Simulation summary

[optB86b-vdW] orthorhombic AlSiCN [Pmn21]: density = 3.20 g/cm³, energy above competing phases = 52 meV/atom
[HSE06] Cs2AgYBr6 [I4/m]: calculated least direct gap = 4.96 eV, calculated band gap with spin-orbit coupling = 4.49 eV, density = 4.30 g/cm³, energy above competing phases = 5 meV/atom
[r²SCAN] (40-1)-oriented monoclinic Ti5Os surface [C2/m]: surface energy = 2.3 J/m²
[r²SCAN] orthorhombic AgCdInSe3 [C2221]: volume = 28 Å³ per atom
[G0W0@r²SCAN] tetragonal Mo2B: lifetime of electrons at 2 eV by G0W0 = 7.5 fs, inelastic mean free path of electrons at 2 eV by G0W0 = 3.2 nm, inelastic mean free path of electrons at 5 eV by G0W0 = 0.8 nm, lifetime of holes at 2 eV by G0W0 = 9.0 fs, inelastic mean free path of holes at 2 eV by G0W0 = 3.6 nm
[r²SCAN] double perovskite La2MgGeO6: lattice thermal conductivity along a at 300 K by the Boltzmann equation in r2SCAN = 2.63 W/(m K), lattice thermal conductivity along b at 300 K by the Boltzmann equation in r2SCAN = 2.63 W/(m K), lattice thermal conductivity along c at 300 K by the Boltzmann equation in r2SCAN = 3.69 W/(m K), free path beyond which half of the heat is carried at 300 K by the Boltzmann equation in r2SCAN = 5.7 nm, mean lattice thermal conductivity with one isotope of each element at 300 K by the Boltzmann equation in r2SCAN = 3.01 W/(m K), share of the heat-carrying phonons' scattering that is by four-phonon collisions at 300 K by the Boltzmann equation in r2SCAN = 15.5 %
[r²SCAN+U] orthorhombic LiFeF3 [Cmc21] (remark: without scattering by spins): lattice thermal conductivity along a at 300 K by the Boltzmann equation in r2SCAN+U = 7.38 W/(m K), lattice thermal conductivity along b at 300 K by the Boltzmann equation in r2SCAN+U = 3.05 W/(m K), lattice thermal conductivity along c at 300 K by the Boltzmann equation in r2SCAN+U = 4.33 W/(m K), lattice thermal conductivity in its best direction at 300 K by the Boltzmann equation in r2SCAN+U = 7.38 W/(m K), mean lattice thermal conductivity with one isotope of each element at 300 K by the Boltzmann equation in r2SCAN+U = 4.93 W/(m K)
[r²SCAN+rVV10] rhombohedral SbAs3Te6 [R3m]: density = 6.28 g/cm³, energy above competing phases = 19 meV/atom, cohesive energy = 2.72 eV/atom
[r²SCAN] tetragonal NaBa4Cd3 [P4/mmm]: density = 4.55 g/cm³, energy above competing phases = 1 meV/atom, cohesive energy = 1.83 eV/atom, states at Fermi level = 0.80 per eV per atom
[r²SCAN+rVV10] chalcopyrite LiInSe2 (remark: without LO-TO splitting): top optical phonon = 359 cm⁻¹
[HSEsol] rhombohedral CdAlSbTe [R3m]: volume = 31 Å³ per atom
[r²SCAN+rVV10] orthorhombic YRh [Cmcm]: net moment = 0.0 μB per atom
[r²SCAN] cubic Ti3SnN [Pm-3m]: ratio of the second-greatest to the greatest of the three principal plasma energies = 1, share of sunlight that a flat surface absorbs = 47 %, transmittance of daylight through a film 200 nm thick = 0.00 %, plasmonic quality −ε1/ε2 at 555 nm = 0.19, reflectance at 555 nm = 58 %, contrast of the reflectance between polarisations at 555 nm = 0 points
[r²SCANh] Ca3Nb2O8 [R-3m] (remark: without LO-TO splitting): top optical phonon = 918 cm⁻¹
[linear response in r²SCAN] tetragonal Ti2Al3 [P4/m]: electron-phonon coupling λ = 0.28
[HSE06] monoclinic PrCO [C2/m] (remark: 4f levels left out): calculated least direct gap = 4.37 eV
[r²SCAN] (012)-oriented orthorhombic NiPt2 surface [Pnma]: work function = 5.2 eV
[AMSET, without screening, in r²SCAN with spin-orbit coupling] cubic ordered BeTe0.75Se0.25 [P-43m], temperature: 300, carriers: electrons, doping: 19: mobility of electrons at 300 K by AMSET = 384 cm²/(V s), Seebeck coefficient with 10¹⁹ electrons per cm³ at 300 K by AMSET = -251 μV/K, peak power factor with electrons at 300 K by AMSET = 13.5 μW/(cm K²)
[r²SCAN] orthorhombic Zr4InC2 [Cmcm]: share of the positive part of the expansion at 300 K that modes with a negative Grüneisen parameter cancel, by r2SCAN = 0.00 %, mean linear thermal expansion at 300 K in the full quasi-harmonic approximation by r2SCAN = 7.1 10⁻⁶/K
[HSE06] tetragonal In2AlP3 [I-4m2]: lattice thermal conductivity in its best direction at 300 K by the Boltzmann equation in HSE06 = 40.34 W/(m K)
[Boltzmann equation in r²SCAN+U] orthorhombic Ni3(AsO4)2: share of the lattice thermal conductivity that is tunnelling between modes at 300 K by the Boltzmann equation in r2SCAN+U = 2.95 %, mean width of the phonons, as a share of their frequency, in r2SCAN+U at 300 K = 1.3 %
[r²SCAN] CsN [Immm]: energy of formation = -0.1 eV per atom
[DD-RSH-CAM with spin-orbit coupling] monoclinic BaGaAlO4 [C2]: calculated band gap = 7.5 eV
[r²SCAN] (110)-oriented orthorhombic Ca3Ga4O9 surface [Cmm2]: ionization potential = 5.9 eV